Q: What does HSE06 hybrid DFT give for a (11-20)-oriented surface of Cu2Ni3Co (space group P3m1, #156) (4.9 Å film) (remark: doubtful: it includes the strain energy of another functional's geometry)?
A: The surface energy per unit area is 1.64 J/m2.

Task: estimate the PET-MAD-S 1.6 (machine-learned potential) result for a (100)-oriented surface of Al2Zn2Mg (space group I4/mmm, #139) (7.7 Å film).
Answer: surface energy per unit area 1.10 J/m2

Q: What does DFT-LDA give for the (010) surface of WMoGe4 (space group Cmmm) (12.3 Å film) (remark: doubtful: it includes the strain energy of another functional's geometry)?
A: The surface energy per unit area is 1.89 J/m2.

Task: estimate the HSE06 hybrid DFT result for a (10-11)-oriented surface of Al2Y4La (space group R-3m, #166) (13.5 Å film) (remark: doubtful: it includes the strain energy of another functional's geometry).
Answer: surface energy per unit area 1.02 J/m2

Task: estimate the r2SCAN+rVV10+SOC result for a (010)-oriented surface of LaO2 (space group C2/m, #12) (10.2 Å film).
Answer: surface energy per unit area 1.23 J/m2

Task: estimate the HSE12 result for a (001)-oriented surface of VTlK2Se4 (space group I-42m, #121) (7.6 Å film) (remark: doubtful: it includes the strain energy of another functional's geometry).
Answer: surface energy per unit area 0.13 J/m2

Q: What does HSE06 hybrid DFT give for a (110)-oriented surface of Ni3Rb2S4 (space group Fmmm, #69) (5.0 Å film) (remark: doubtful: it includes the strain energy of another functional's geometry)?
A: The surface energy per unit area is 0.77 J/m2.

Task: estimate the SCAN+rVV10 result for the (11-20) surface of PtNi2Si4 (space group R-3m) (7.3 Å film) (remark: doubtful: it includes the strain energy of another functional's geometry).
Answer: surface energy per unit area 1.97 J/m2

Task: estimate the DFT (PBEsol) result for a (001)-oriented surface of Li2O (space group P42/mnm, #136) (12.2 Å film).
Answer: surface energy per unit area 1.22 J/m2

Task: estimate the HSE06 hybrid DFT result for a (10-10)-oriented surface of ZnMo2 (space group P-3m1, #164) (19.1 Å film) (remark: doubtful: it includes the strain energy of another functional's geometry).
Answer: surface energy per unit area 3.38 J/m2

Q: What does MACE-MPA-0 (machine-learned potential) give for the (001) surface of LiPrO2 (space group P21/c) (5.5 Å film)?
A: The surface energy per unit area is 0.80 J/m2.

Q: What does HSE06 hybrid DFT give for the (100) surface of Tl3SeF (space group P21/m) (15.2 Å film) (remark: doubtful: it includes the strain energy of another functional's geometry)?
A: The surface energy per unit area is 0.12 J/m2.

Q: What does HSE06 hybrid DFT give for a (101)-oriented surface of Mo4Ta5 (space group I4/mmm, #139) (12.1 Å film) (remark: doubtful: it includes the strain energy of another functional's geometry)?
A: The surface energy per unit area is 3.28 J/m2.

Q: What does DFT (PBEsol) give for the (100) surface of SrO2 (space group Cmcm) (10.3 Å film)?
A: The surface energy per unit area is 0.40 J/m2.

Task: estimate the DFT (PBEsol) result for a (110)-oriented surface of GaZn2Ag8 (space group C2/m, #12) (7.8 Å film).
Answer: surface energy per unit area 1.18 J/m2

Task: estimate the HSE06 hybrid DFT result for a (100)-oriented surface of In2Au5 (space group C2/c, #15) (13.1 Å film) (remark: doubtful: it includes the strain energy of another functional's geometry).
Answer: surface energy per unit area 0.82 J/m2